* AgFeV2O7 in P-1: Meep, on r2SCAN+U with the gap of HSE06 wire-grid polarizer extinction ratio at 193 nm 36.2 dB, wire-grid polarizer transmittance at 193 nm 28 %
* YAlCO in R-3m: G0W0@r2SCAN calculated G0W0 band gap used for the impact ionization rates 1.48 eV, G0W0 electron lifetime at 15 eV above the CBM 0.71 fs
* NiCu3 in Cmmm, (001) surface: r2SCAN meta-GGA surface energy σ 1.59 J/m2
* ScB3O6 in C2: r2SCANh calculated direct band gap 6.13 eV, density 2.52 g/cm³, energy above the lowest-energy combination of other phases 43 meV atom⁻¹
* Y3InO6 in R-3: r2SCAN meta-GGA r2SCAN Boltzmann-transport lattice thermal conductivity κl along the best-conducting direction at 300 K 12.56 W/(m·K)
* ScTiB4 in P6/mmm: r2SCAN, with independent particles thin-film extinction coefficient (k) at λ = 365 nm 2.34, film refractive index at 365 nm 2.58
* CaCuN in P4/mmm: r2SCAN+rVV10 V/N 15.1 Å³/atom
* fergusonite gadolinium orthotantalate in C2/c: r2SCAN meta-GGA (remark: without scattering by spins) phononic thermal conductivity κph parallel to the crystallographic a axis at 300 K from the BTE at the r2SCAN level 6.24 W/(m·K), lattice thermal conductivity along the b axis at 300 K (BTE, r2SCAN) 4.36 W/(m·K), lattice contribution to the c-axis thermal conductivity at 300 K from Boltzmann transport theory at the r2SCAN level 6.28 W/(m·K), lattice contribution to the thermal conductivity at 300 K (directional average, single isotope per element, r2SCAN + BTE) 5.51 W/(m·K), r2SCAN Boltzmann-transport lattice thermal conductivity κl along the best-conducting direction at 300 K 6.37 W/(m·K)
* La2O in P4/mmm: r2SCAN meta-GGA formation energy from the elements -2.01 eV/atom
* LaPaS4 in R-3m: r2SCANh V/N 24.2 Å³/atom
* Bi2Sn2S5 in Pnma: rev-vdW-DF2 net magnetic moment μ 0.00 μB per atom
* Co2Si3 in Pcca: r2SCAN meta-GGA net magnetic moment μ 0.00 μB per atom